According to r²SCAN, GdMn2B6 (gadolinium manganese boride) in Immm, #71 has a net moment of 0.0 μB per atom.
At the r2SCAN+rVV10 level, platinous bromide (PtBr2) in P21/c, #14 shows a volume of 25 Å³ per atom.
At the r2SCAN+rVV10 level, Tl6SBr4 in P4/mnc shows a density of 7.55 g/cm³, an energy above competing phases of -12 meV/atom and a cohesive energy of 2.92 eV/atom.
At the r²SCAN level, the Rh-Pd-Be compound RhPd2Be2 in I4/mmm, #139 shows an energy above competing phases of 13 meV/atom and a states at Fermi level of 0.50 per eV per atom.
According to PBE, CsTlSrTe3 in Cmcm has a net moment of 0.0 μB per atom.
At the r2SCAN+rVV10 level, RbSrCl3 (rubidium strontium chloride) in Cmcm, #63 shows an energy of formation of -2.7 eV per atom.
According to HSEsol, Ba5Ta4S15 in C2/c has a volume of 24 Å³ per atom.
At the r2SCAN+U level, Ni6U2O11 (nickel uranium oxide) in P4/mmm, #123 shows a net moment of 0.0 μB per atom.
At the r2SCAN+U level, Ag2FeF6 in P21 shows a largest atomic moment of 3.98 μB, a magnetisation of 0.35 T, a size of the spin polarisation at Fermi level of 100 % and a lead of parallel spins over the best other order of 50 meV per magnetic atom.
At the r2SCAN+U level, TlSr3Fe4O12 (thallium strontium iron oxide) in Amm2, #38 shows an energy of formation of -1.9 eV per atom.
At the r²SCAN level, the Cs-Gd-Pt-Be compound CsGdPt6Be2 in P6/mmm, #191 shows a bulk modulus of 54 GPa.
According to PBE, La2S3 in Pnma has a density of 4.92 g/cm³, an energy above competing phases of -52 meV/atom and a cohesive energy of 5.74 eV/atom. Measurements on La2S3 (Pnma) find a density of 4.9 g/cm³ (α, pycnometry). Measurements on La2S3 (phase not stated) find a cohesive energy of 6.04 eV per atom (heats of formation).